Calculated properties

DFT-LDA predicts that Pca2₁ ZrO2 with 3.12% Mg on cation sites, compensated by vacancies on 1.56% of O sites (film orientation (111), biaxial strain +3%, one Zr31MgO63 SQS, switching path: uniform, polar ↔ spacer layer swap) (remark: not checked against measurements; the polar phase is strongly distorted) has a switching barrier of 21.8 meV per formula unit, an energy of the reversed state relative to the start, with the dopants left in place of 15.3 meV per formula unit and a spontaneous polarization (half the charge switched along c) of 38.6 μC/cm².

transition-state theory on optB88-vdW//r2SCAN+rVV10 predicts that the reaction C-H* + RuO4 → C-(RuO4·H)* at a full inhibitor layer of butanoic acid (bound by nPrCOOH + OH* → C4H7O2* + H2O; 0.7 per nm²) on amorphous SiO2 with a methylated surface, used as a model of SiOCH, having 2.8 Si-CH3 and 1.4 OH per square nanometer (surface cell area 1.45 nm², p = 10 Pa) (remark: not checked against measurements; one patch of a glass that a learned potential made; the slab may have a lower form; with estimated vibrations) has a log10 of the net rate per site in s⁻¹, ignoring competing reactions (150 °C) of -8.4, a log10 of the net rate per site in s⁻¹, ignoring competing reactions (250 °C) of -7.0 and a log10 of the net rate per site in s⁻¹, ignoring competing reactions (350 °C) of -7.7.

DFT-LDA predicts that Pca2₁ HfO2 with 6.25% Y on cation sites, compensated by vacancies on 1.56% of O sites ((001) film, biaxial strain ε = -1%, one quasi-random cation arrangement in a Hf30Y2O63 cell) (remark: not checked against measurements) has a calculated band gap (counting any defect levels) of 3.37 eV.

LAK on r2SCAN geometries gives an O atom (bonded to 1 In, 1 Ga and 2 Zn; to 1 In and 3 Zn without the defect; 1.83 Å from the defect) at an O vacancy (charge 0; the missing O was bonded to 1 In, 1 Ga and 1 Zn; nearest metals In at 1.7 Å, Zn at 2.0 Å, Ga at 2.1 Å, Zn at 2.8 Å and Ga at 3.1 Å) in amorphous InGaZnO4 quenched at 3 K/ps (remark: such values missed their lab check; a learned potential made the glass; it may ionize in a larger cell) a quadrupole coupling C_Q of ¹⁷O of -2.79 MHz.

optB88-vdW//r2SCAN+rVV10 predicts that GeH4 adsorbed on bare Si(100), with buckled dimers (p(2×2)) (1.18 nm² cell) (remark: not checked against measurements) has a molecular adsorption energy (negative if bound) of -0.48 eV.

DFT-LDA gives Pca2₁ HfO2 with 3.12% Sr on cation sites, compensated by vacancies on 1.56% of O sites ((111) layer strained biaxially by +1%, random alloy modelled by a single Hf31SrO63 SQS, no domain walls, long axis as 1 and polarization direction as 3, fluorite taken as the nonpolar reference) (remark: not checked against measurements) a piezoelectric constant d33,f of a clamped film (along its normal) of -1.31 pm/V.

HSE06 band edges on the r2SCAN+rVV10 line-up gives a (001)-oriented ferroelectric BaTiO3 film (P4mm) sandwiched between short-circuited TiN(001) electrodes (16 cation planes thick, ending in TiO2 below and BaO above, rock-salt TiN strained to fit the film, abrupt single-domain model, polarized away from the top interface) (remark: this method missed its lab check; the electrode is strained by up to 6.1%; carriers spilled into the film in r2SCAN+rVV10, so barriers and fields reflect a pinned band edge, not the interface; rough, as the potential in the film isn't linear) an electron barrier (interface that the polarization points away from) of -0.10 eV, an electron barrier (interface that the polarization points toward) of 0.32 eV, a hole barrier (interface that the polarization points away from) of 3.44 eV and a hole barrier (interface that the polarization points toward) of 3.01 eV.

HSE06 on r2SCAN geometries predicts that an O atom (bonded to 3 In and 1 Zn at 2.11 to 2.35 Å) in amorphous 5:1:3 indium-gallium-zinc oxide (defect-free quenched configuration #1) (remark: such values missed their lab check; a learned potential made the glass) has a quadrupole coupling C_Q of ¹⁷O of 4.04 MHz.

r2SCAN+rVV10 predicts that butanethiol adsorbed on O-precovered W(110) (θ = 0.5 ML, threefold hollows, 2×1 structure) (1.13 nm² surface unit cell) has a change in the cell's dipole moment on adsorption (positive if its positive end points outward) of 0.63 e Å, a change in work function on adsorption of -1.02 eV, a zero-point correction to the adsorption energy of 0.03 eV and a harmonic entropy of adsorption (250 °C, 1 bar) of -184 J/(mol K).

transition-state theory on PBE0-D3(BJ) predicts that the gas-phase reaction Rh(Me-amd)(cod) + NH3 → Rh(NH2)(cod) + HMe-amd (Me-amd: N,N'-dimethylacetamidinato, cod: 1,5-cyclooctadiene) (remark: not checked against measurements; the saddle lies below the separated products; the reactants first form a complex; the barrier from the reactants' complex may be much higher) has a log10 of the rate per molecule in s⁻¹ under 100 Pa of the co-reactant (200 °C) of -5.6, a log10 of the rate per molecule in s⁻¹ under 100 Pa of the co-reactant (300 °C) of -3.0 and a log10 of the rate per molecule in s⁻¹ under 100 Pa of the co-reactant (400 °C) of -1.1.

r2SCAN+rVV10 predicts that a surface N atom (bonded to 2 H, and to C of the adsorbate; donating an H bond to N; 0.5 Å below the adsorbate-free surface's top heavy atom) beside reacted Mo(CO)6 (turned into C6H2MoNO6 (with NH2 from the slab, on Si)) on amorphous Si3N4 with 4.3 NH2 and 4.3 NH per nm² (coverage 0.86 per nm²) (remark: one small patch, and a learned potential made the glass; the surface is metastable, as it has a lower form; other products may be lower) has a shortest bond length N-H of 1.01 Å, a longest bond length N-H of 1.02 Å, a bond length N-C (to the adsorbate) of 1.32 Å and a hydrogen-bond length from H to its acceptor (donated to N) of 2.13 Å.

ωB97M-V//ωB97X-D3(BJ) gives gaseous Ti(NEtMe)3⁺ (rearranged, cation of: tris(ethylmethylamido)titanium) a ground-state spin multiplicity of 1.

rev-vdW-DF2 gives CH3NCH2O on the (111) surface of copper (remark: this method missed its lab check) a formation energy (against CH4(g), NH3(g), H2O(g) and H2(g)) of 2.76 eV.

r2SCAN with half a core hole predicts that an O atom (of a hydroxyl; neighbours Ga at 1.88 Å (which has 4 O), Zn at 2.04 Å (4 O); H at 0.981 Å; 0.98 Å from the defect) at interstitial H (charge +1; as a hydroxyl; nearest metals Ga at 2.3 Å, Zn at 2.4 Å, Ga at 2.7 Å, Zn at 2.9 Å and Ga at 3.6 Å) in amorphous 1:1:2 indium-gallium-zinc oxide (1 eV smearing, energy calibration from the experimental ZnO peak position) (remark: not checked against measurements; a learned potential made the glass) has a peak cross-section of the O K-edge absorption (1st of 2 peaks) of 1.42 Mb and a peak cross-section of the O K-edge absorption (2nd of 2 peaks) of 0.46 Mb.

LAK on r2SCAN geometries gives an O atom (bonded to 1 In, 2 Ga and 1 Zn; 2.84 Å from the defect) at an O vacancy holding two H (charge +2; as one H on metal and a hydroxyl; the missing O was bonded to 2 In, 1 Ga and 1 Zn; nearest metals Ga at 1.9 Å, Zn at 2.4 Å, In at 2.7 Å, In at 3.0 Å and In at 3.7 Å) in amorphous In-Ga-Zn oxide (In:Ga:Zn = 3:2:1) (remark: such values missed their lab check; a learned potential made the glass) a quadrupole coupling C_Q of ¹⁷O of 1.13 MHz.

transition-state theory on optB88-vdW//r2SCAN+rVV10 predicts that the reaction C3H7Cl2Si* + H* → C3H8 + Cl2Si* at a full inhibitor layer of trichloro(propyl)silane (bound by Si(nPr)Cl3 + H* → SiC3H7Cl2* + HCl; 2.5 per nm²) on amorphous HfO2 with 6.7 OH per nm² (1.19 nm² cell) (remark: r2SCAN+rVV10 missed its lab check on layers' densities and losses; a lower path may exist; one patch of a glass that a learned potential made; with estimated vibrations) has a log10 of the rate constant of the forward reaction in s⁻¹ (250 °C) of -8.6.

r2SCAN+rVV10 predicts that SiMe3(OMe) adsorbed on bare TiN(100) (molecular adsorption, coverage 0.86 nm⁻²) has a net Bader charge on the adsorbate of -0.07 e and a work function change on adsorption of -0.68 eV.

PBEsol ΔSCF on r2SCAN geometries predicts that the Y-vacancy pair (Y_Hf–Va_O) in monoclinic HfZrO4 (Pc, monoclinic) (polar orthorhombic phase, Hf and Zr in alternate (001) planes, charge +1, on the O site with 2 Hf at 2.04 to 2.13 Å and 1 Zr at 2.17 Å, atom: Zr with 6 O at 2.01 to 2.18 Å, 2.4 Å from the defect) (remark: such values missed their lab check, which had only other elements) has a core-level Zr 3d binding-energy shift (relative to the perfect crystal) of 0.16 eV.

RPBE predicts that rock-salt LaS (Fm-3m, cubic) (remark: without dispersion, so weakly bound layers or chains may lie too far apart) has a lattice constant a of 5.931 Å. When it is measured, a = 5.84 Å (rock-salt).

PBE0-D3(BJ) gives the gas-phase reaction GeH3(NiPr2) → GeH3(NHiPr) + propene (remark: not checked against measurements) an activation enthalpy at 298 K (one step) of 258.3 kJ/mol and an activation entropy at 298 K and 1 bar (one step) of -5 J/(mol K).

r2SCAN meta-GGA predicts that the Σ11 (113)[1-10] symmetric tilt grain boundary in rock-salt TiC (remark: not checked against measurements) has a grain boundary energy of 1.408 J/m² and an excess volume per area of 0.15 Å.

r2SCAN+rVV10//rev-vdW-DF2 gives the reaction Zn(hfac)* → Zn* + hfac* on Ir(111) (hfac: hexafluoroacetylacetonate) (remark: the same calculation in rev-vdW-DF2 missed its lab check) an activation barrier from the adsorbed reactant of 0.58 eV.

PBE0-D3(BJ) gives gaseous Ge(NMe2)2 a Ge-N distance (centre to ligand) of 1.842 Å, an intrinsic atomic orbital charge on the central Ge of 0.53 e and a Bader charge on the central Ge of 1.06 e.

CCSD(T)//ωB97X-D3(BJ) gives the gas-phase dissociative ionization e⁻ + MoO(Me-amd) → Mo(Me-amd) + O⁺ + 2 e⁻ (Me-amd: N,N'-dimethylacetamidinato) (remark: not checked against measurements; a large triples correction) a thermochemical threshold energy at 0 K of 20.78 eV.